DFT results

cyclo[CH(CH2CH3)CH2CH2CH2CH2]* on Ru(10-11)
functional: RPBE//rev-vdW-DF2
remark: the same calculation in rev-vdW-DF2 missed its lab check
energy of adsorption (negative = exothermic): 0.31 eV
formation energy with CH4(g) and H2(g) as reference states: 5.97 eV

Ta(NMe2)5 adsorbed on bare anatase TiO2(101), coverage 0.52 per nm², intact
functional: rev-vdW-DF2//r2SCAN+rVV10
remark: not checked against measurements
adsorption energy, defined as E(adsorbate/surface) − E(surface) − E(free adsorbate): -1.03 eV

SeEt2 adsorbed on α-cristobalite SiO2(101) with 4.9 single silanols per nm², molecular adsorbate, areal density 0.61 nm⁻²
functional: RPBE-D3//r2SCAN+rVV10
remark: the same calculation in r2SCAN+rVV10 missed its lab check
adsorption energy, defined as E(adsorbate/surface) − E(surface) − E(free adsorbate): -0.70 eV

CH3F adsorbed on Al-terminated θ-CuAl2(001)
functional: r2SCAN+rVV10//rev-vdW-DF2
remark: the same calculation in rev-vdW-DF2 missed its lab check
energy of adsorption (negative = exothermic): -0.29 eV
formation energy referenced to gas-phase CH4, HF and H2: 0.91 eV

H2Se adsorbate on a fluorinated α-Al2O3(0001) slab, 15.3 bridging F atoms/nm², molecular adsorbate, areal density 0.73 nm⁻²
functional: ωB97M-V//r2SCAN+rVV10
remark: not checked against measurements
adsorption energy, defined as E(adsorbate/surface) − E(surface) − E(free adsorbate): -0.16 eV

SiH2F2* on Si-terminated PtSi(011) (setting with b < a < c)
functional: rev-vdW-DF2
remark: this method missed its lab check
energy of adsorption (negative = exothermic): -0.24 eV
formation energy referenced to gas-phase HF, SiH4 and H2: -2.71 eV

ZnMe2 adsorbed on hydroxylated β-Ga2O3(010), with 5.8 terminal OH and 5.8 bridging OH per nm², molecular adsorbate, areal density 0.73 nm⁻²
functional: ωB97M-V//r2SCAN+rVV10
remark: not checked against measurements; at best metastable, as a reacted form is lower in r2SCAN+rVV10
adsorption energy, defined as E(adsorbate/surface) − E(surface) − E(free adsorbate): -0.75 eV

HF on β-Si3N4(0001) with 6.0 F and 6.0 NH per nm², molecular adsorbate, areal density 0.67 nm⁻²
functional: RPBE-D3//r2SCAN+rVV10
remark: not checked against measurements
adsorption energy, defined as E(adsorbate/surface) − E(surface) − E(free adsorbate): -0.28 eV

SbH3 on unpassivated, bare Cu(111), molecular adsorbate, areal density 1.14 nm⁻²
functional: r2SCAN+rVV10
remark: this method missed its lab check; at best metastable, as a reacted form is lower in r2SCAN+rVV10
adsorption energy, defined as E(adsorbate/surface) − E(surface) − E(free adsorbate): -0.87 eV

SiHI3 adsorbed on Si-terminated NiSi2(111)
functional: RPBE//rev-vdW-DF2
remark: the same calculation in rev-vdW-DF2 missed its lab check
energy of adsorption (negative = exothermic): 0.34 eV
formation energy referenced to gas-phase HI, SiH4 and H2: -1.47 eV

H2 on a Ge(100)-(2×1) slab whose dimer atoms each carry one H, molecular adsorbate, areal density 0.78 nm⁻²
functional: RPBE-D3//r2SCAN+rVV10
remark: not checked against measurements
adsorption energy, defined as E(adsorbate/surface) − E(surface) − E(free adsorbate): -0.07 eV

NiAl(110) slab with Al/Ni termination carrying adsorbed Al(CH3CH(CH2)CH3)F2
functional: RPBE//rev-vdW-DF2
remark: the same calculation in rev-vdW-DF2 missed its lab check
energy of adsorption (negative = exothermic): -0.88 eV
E_form using solid Al and CH4, HF and H2 gases as references: -0.28 eV

AlH2Br_ads on molybdenum (110)
functional: optB88-vdW//rev-vdW-DF2
remark: the same calculation in rev-vdW-DF2 missed its lab check; some starts fell apart, so it may be short-lived
energy of adsorption (negative = exothermic): -3.05 eV
reaction energy of formation from solid aluminum, gaseous HBr and gaseous H2: -3.42 eV

WO2Cl2_ads on tungsten (110)
functional: rev-vdW-DF2
remark: this method missed its lab check; a pose with a barely broken bond is lower; some starts fell apart, so it may be short-lived
energy of adsorption (negative = exothermic): -4.10 eV
E_form using solid W and HCl, H2O and H2 gases as references: -4.88 eV

NiF2 on the Ni/Si-terminated NiSi(010) surface (b < a < c setting)
functional: r2SCAN+rVV10//rev-vdW-DF2
remark: the same calculation in rev-vdW-DF2 missed its lab check; some starts fell apart, so it may be short-lived
energy of adsorption (negative = exothermic): -3.17 eV
reaction energy of formation from solid nickel, gaseous HF and gaseous H2: -0.96 eV

Si2Cl6 adsorbed on the clean m-HfO2(-111) surface, molecular adsorbate, areal density 0.76 nm⁻²
functional: rev-vdW-DF2//r2SCAN+rVV10
remark: not checked against measurements; at best metastable, as a reacted form is lower in r2SCAN+rVV10
adsorption energy, defined as E(adsorbate/surface) − E(surface) − E(free adsorbate): -2.01 eV

aniline adsorbed on bare amorphous InGaZnO4, molecular adsorbate, areal density 0.86 nm⁻²
functional: rev-vdW-DF2//r2SCAN+rVV10
remark: not checked against measurements; one small patch, and a learned potential made the glass
adsorption energy, defined as E(adsorbate/surface) − E(surface) − E(free adsorbate): -1.73 eV

H2O adsorbed on GaN(0001), with OH on three in four of the top Ga atoms and H2O on the rest, molecular adsorbate, areal density 0.95 nm⁻²
functional: HSE06-D3//r2SCAN+rVV10
remark: not checked against measurements; the slab has an unscreened polarization field; the surface is metastable, as it has a lower form; a bond of the surface opens
adsorption energy, defined as E(adsorbate/surface) − E(surface) − E(free adsorbate): -0.77 eV

N2H4 adsorbed on Rh(111) precovered with 6.0 Cl per nm², 1.01 nm² cell
functional: rev-vdW-DF2
remark: this method missed its lab check on clean surfaces
energy of adsorption (negative = exothermic): -1.78 eV
weakening of adsorption relative to the clean surface (positive if weaker): -0.22 eV

NEt3 adsorbed on Co(0001), with a full layer of H in fcc hollows, molecular adsorbate, areal density 1.19 nm⁻²
functional: rev-vdW-DF2
remark: not checked against measurements
adsorption energy, defined as E(adsorbate/surface) − E(surface) − E(free adsorbate): -0.53 eV

I atom adsorbed on the Al/Sc-terminated (111) surface of Al3Sc
functional: rev-vdW-DF2
remark: this method missed its lab check
energy of adsorption (negative = exothermic): -3.06 eV
formation energy with HI(g) and H2(g) as reference states: -1.93 eV

Al(N(CH3)2)3/IrAl(110) (Al/Ir-terminated)
functional: RPBE//rev-vdW-DF2
remark: the same calculation in rev-vdW-DF2 missed its lab check
energy of adsorption (negative = exothermic): -1.10 eV
E_form using solid Al and CH4, NH3 and H2 gases as references: 5.36 eV

adsorbed SiH3OH on the Ru/Si-terminated (110) surface of CsCl-type RuSi
functional: rev-vdW-DF2
remark: this method missed its lab check
energy of adsorption (negative = exothermic): -1.76 eV
formation energy referenced to gas-phase H2O, SiH4 and H2: -2.40 eV

AlH3(N(CH3)3) adsorbed on Al-terminated RuAl(100) precovered with 14.9 Al per nm², slab area 1.07 × 10⁻¹⁴ cm² per cell
functional: r2SCAN+rVV10//rev-vdW-DF2
remark: the same calculation in rev-vdW-DF2 missed its lab check on clean surfaces; a bond is so stretched that an adsorbate may be little more than its pieces; an adsorbed state may be short-lived; the layer is metastable
energy of adsorption (negative = exothermic): -1.25 eV
weakening of adsorption relative to the clean surface (positive if weaker): 1.08 eV